DFT results

Sc2PBi in P63/mmc, Sn substituting for Bi, 1 in 8
functional: DFT (r2SCAN)
lattice parameter along the a axis: 3.887 angstrom
c: 13.75 angstrom
⟨d⟩ from the doped site to its 6 NNs: 3.013 angstrom
atomic volume change ΔΩ/Ω0: -0.608 %